MgCo2Ge2 (I4/mmm) / r2SCAN meta-GGA / real relative permittivity (n² − k²) at 633 nm -4.0 / imaginary relative permittivity (2nk) at 633 nm 12
BiSn₂In₂ (I4/mmm) / r²SCAN+rVV10 / real relative permittivity (n² − k²) at 633 nm -33 / imaginary relative permittivity (2nk) at 633 nm 36
AlCa₂ (Pnma) / r2SCAN meta-GGA / real relative permittivity (n² − k²) at 633 nm -5.3 / imaginary relative permittivity (2nk) at 633 nm 13
MgIrGe (Pnma) / r2SCAN meta-GGA / real relative permittivity (n² − k²) at 633 nm 1.1 / imaginary relative permittivity (2nk) at 633 nm 21
AgPt₄Sr₂Si₃ (P4̄m2) / r2SCAN meta-GGA / real relative permittivity (n² − k²) at 633 nm -7.5 / imaginary relative permittivity (2nk) at 633 nm 12
Ba₂Pd₄GeBi₃ (P4̄m2) / r²SCAN+rVV10 / real relative permittivity (n² − k²) at 633 nm -6.1 / imaginary relative permittivity (2nk) at 633 nm 8.1
Zn₂MgSr (Pnma) / r2SCAN meta-GGA / real relative permittivity (n² − k²) at 633 nm -13 / imaginary relative permittivity (2nk) at 633 nm 9.8
Ba2In3Sn (Pmm2) / r2SCAN meta-GGA / real relative permittivity (n² − k²) at 633 nm -3.0 / imaginary relative permittivity (2nk) at 633 nm 18